Mg substituting for Al at the Σ5 (210)[001] symmetric tilt grain boundary in L12 Al3Sc, 0.89 solute atoms per nm² by GGA-PBEsol (remark: not checked against measurements) => E_seg at the most stable site vs. the same site type in bulk Al3Sc (negative if bound) -0.18 eV